Formula; Method; Remark; Thermochemical reaction threshold ΔE(0 K) [eV]
the gas-phase dissociative electron attachment e⁻ + PCl2(OSiMe3) → PCl2⁻ + OSiMe3; ωB97M-V//ωB97X-D3(BJ); not checked against measurements; 2.84